crystal  theory  remark  result
vertical MoTeS/PtS2 heterostructure of monolayers  r²SCAN+rVV10  -  binding energy 16.22 meV/Å²; spacing 3.324 Å; interface dipole 0.042 eV
film of Im-3m W(110) on R-3m SrCN2(01-12)  r²SCAN+rVV10 with HSE06 band edges  this method failed a lab check: a barrier's change between two metals on one substrate  electron barrier 1.51 eV; hole barrier 2.90 eV
Cmc21 Si2N2O(110) on Pca21 Bi2MoO6(120)  r²SCAN+rVV10  -  work of separation 1.82 J/m²; shortest distance across 1.64 Å; interface dipole 0.92 eV
film of Fm-3m Ac(100) on Pm-3m PbTiO3(100)  r²SCAN+rVV10 with HSE06 band edges  this method failed a lab check: a barrier's change between two metals on one substrate  electron barrier -0.04 eV; hole barrier 2.74 eV
Nb5Sb4/SiGe(001) interface  r²SCAN  -  interface energy 0.93 J/m²
LaGe/GaAs(110) interface  r²SCAN  -  interface energy -0.10 J/m²
P42/nmc Nb4O5(201)/P63/mmc Al5C3N(0001)  r²SCAN+rVV10  this method failed a lab check: work of separation  work of separation 2.45 J/m²
Pbam Ca2SnO4(010)/I-42d AgAlTe2(103)  r²SCAN+rVV10  -  work of separation 1.37 J/m²; shortest distance across 1.82 Å; interface dipole -2.82 eV